[scalar-relativistic MP2] isolated system of one neutral magnesium atom and one neutral tin atom, energy: CM frame, scattering: classical, potential: repulsive part, state: lowest found (remark: not checked against measurements; less sure, as one determinant describes the pair poorly): momentum-transfer cross section (at 300 eV) = 2.27 Å², momentum-transfer cross section (at 1000 eV) = 1.12 Å², momentum-transfer cross section (at 3000 eV) = 0.530 Å²
[scalar-relativistic CCSD(T)] an isolated pair of neutral Zn and Mo atoms, lowest electronic state found, classical scattering by the repulsive part of the potential, by centre-of-mass energy (remark: not checked against measurements): momentum-transfer cross section (at 100 eV) = 4.15 Å², momentum-transfer cross section (at 300 eV) = 2.55 Å², momentum-transfer cross section (at 1000 eV) = 1.41 Å², momentum-transfer cross section (at 3000 eV) = 0.763 Å²